Calculated properties

Within r²SCAN+D3(BJ)-ATM, the alpha-lithium oxide (311) surface (18.0 Å thick layer) is found to have an ionisation energy of 4.32 eV.
Within HSE06, MnFe3 (P6_3/mmc) is found to have a D(E) averaged from about 0.2 eV below to about 0.2 eV above EF of 0.416 states/eV per atom, a spin polarization near the Fermi level of -43.31 % and a largest atomic spin magnetic moment of 4.031 Bohr magnetons.
Niobium on the hafnium site in HfPd4Al3 (R-3m) (1/4 substitution) was studied in r²SCAN+rVV10, where its D(E) averaged from about 0.4 eV below to about 0.4 eV above EF equals 0.457 states/eV per atom.
Within r²SCAN, Na2Li2V4Se5S3 (Cm) is found to have an E_f of -1.11 eV atom⁻¹.
Within AM05, silver on the gold site (3-fold site) in Sr3Au4Al2 (C2/m) (1/12 substitution) (remark: doubtful: it includes the strain energy of another functional's geometry) is found to have a substitution energy E_sub of 0.90 eV.
The (11-20) face of potassium hexafluoroplatinate(V) (R-3m) (7.6 Å thick layer) was studied in SevenNet-l3i5 (machine-learned potential), where its surface energy γ equals 0.06 J m-2.
Within r²SCAN, a neutral vacancy on the silicon sublattice (next to 8 Mo and 2 Si) in NbVMo8Si6 (C2) (supercell size: 32 atoms, reference: pure elements) is found to have a formation enthalpy of 2.40 eV.
La2PtGa (P21/m) was studied in r²SCAN, where its lattice parameter a equals 6.145 Å, its lattice parameter b equals 4.400 Å and its cell length c equals 8.517 Å.
the BaSrIrGa (11-20) surface (R3m) (8.7 Å thick layer) was studied in HSEsol+SOC, where its calculated band gap equals 0.00 eV.
the RhAsS (001) surface (P2_13) (11.5 Å thick layer) was studied in HSE06, where its mean distance to the closest neighbouring atom equals 2.297 Å, its slab thickness between the outermost nuclei equals 9.943 Å and its minimum interatomic distance equals 2.228 Å.
Within r²SCAN+D3(BJ)-ATM, an ultrathin sheet of RhTeBr (C2/m) (1-layer slab) is found to have an ionisation energy of 5.66 eV.
Within HISS, a neutral vacancy on the tungsten sublattice in WRh5 (P-62m) (36-site supercell) is found to have a D(E) averaged from about 0.4 eV below to about 0.4 eV above EF of 0.759 states/eV per atom.
The (100) surface of Ruddlesden-Popper Sr2TiO4 (I4/mmm) (7.7 Å film) was studied in HSE06, where its mean distance to the closest neighbouring atom equals 2.067 Å, its slab thickness between the outermost nuclei equals 6.152 Å and its minimum interatomic distance equals 1.834 Å.
A neutral rhodium-on-silicon antisite defect (5-fold site) in MgLa2Rh4Si3 (P-4m2) (supercell size: 30 atoms, reference: pure elements) was studied in HSE06 (remark: doubtful: it includes the strain energy of another functional's geometry), where its formation enthalpy equals 2.08 eV.
V9Te5Se3 (P1) was studied in MACE-MPA-0 (machine-learned potential) (remark: doubtful: the cells may differ in a second way, such as a distortion that only some of them made, so their differences needn't come from the stated change), where its mixing energy relative to V9Se8 and V9Te8 in the P1 structure equals 14.57 meV/atom.
Within HSEsol, the CrPd4 (001) surface (I4/m) (3.9 Å thick layer) (remark: not the ground state) is found to have a magnetic moment of 0.82 μ_B/atom.
Within rVV10, an ultrathin sheet of InGaSe3 (P2_1/m) (1-layer slab) is found to have a cleavage energy of 0.32 J m-2.
A neutral vacancy on the aluminum sublattice in UPd2Al3 (P6/mmm) (supercell size: 36 atoms, reference: pure elements) was studied in HSE06 (remark: not the ground state; doubtful: it includes the strain energy of another functional's geometry), where its formation enthalpy equals 2.29 eV.
Within PBEsol+DMFT, the perovskite GdTiO3 (100) surface (8.4 Å thick layer) is found to have a largest long-lived d-shell local moment in the paramagnetic state of 0.857 Bohr magnetons and a maximum instantaneous local moment of a d shell of 1.351 Bohr magnetons.
Potassium on the strontium site in CsSrBi (P4/nmm) (1/8 substitution) was studied in HSE06, where its largest atomic spin magnetic moment equals 0.094 Bohr magnetons.
Within SCAN+rVV10, Y3Al (Pm-3m) (remark: doubtful: it includes the strain energy of another functional's geometry) is found to have an E_f of -0.20 eV atom⁻¹.
Within r²SCAN, MnFeCu2Te4 (P-42m) (remark: not the ground state; doubtful) is found to have an average volume per atom of 25.2 Å³/atom.
L12 CrPd3 (Pm-3m) was studied in PBEsol, where its D(E) averaged from about 0.4 eV below to about 0.4 eV above EF equals 1.145 states/eV per atom and its largest atomic spin magnetic moment equals 3.025 Bohr magnetons.
The (100) surface of CaY2As2 (P4/mbm) (11.6 Å film) was studied in r²SCAN, where its surface energy γ equals 1.40 J m-2.
the BeCdSe2 (110) surface (I-42d) (6.0 Å thick layer) was studied in HSEsol, where its ionisation energy equals 6.57 eV.
the BaSrPdAl (11-20) surface (R3m) (11.0 Å thick layer) was studied in v2-sregTM, where its workfunction equals 2.75 eV.
Within LDA, Co2Cu5Al5 (P3m1) (remark: doubtful: it includes the strain energy of another functional's geometry) is found to have an E_f of -0.09 eV atom⁻¹.
Within PBEsol, the (11-20) surface of RaAs2O6 (P-31m) (9.9 Å film) (remark: doubtful: the cell isn't fully relaxed) is found to have a conduction band minimum below the vacuum level of 3.96 eV.
Within PBEsol, the TiMnFePt (110) surface (F-43m) (4.2 Å thick layer) (remark: doubtful) is found to have a D(E) averaged from about 0.2 eV below to about 0.2 eV above EF of 1.099 states/eV per atom, a spin polarization near the Fermi level of 19.94 % and a largest atomic spin magnetic moment of 3.300 Bohr magnetons.
the Y2SiSe (110) surface (I4_1/amd) (8.1 Å thick layer) was studied in HISS (remark: doubtful), where its D(E) averaged from about 0.2 eV below to about 0.2 eV above EF equals 0.107 states/eV per atom.
Mg4Co (C2/c) was studied in EAM (force field) (remark: doubtful: it relaxed to a cell whose proportions differ from the given one's by over 8%), where its average volume per atom equals 20.9 Å³/atom.
the SnGe (10-10) surface (P6_3mc) (3.7-Å-thick slab passivated with hydrogen) was studied in PBEsol, where its ionisation energy equals 4.82 eV.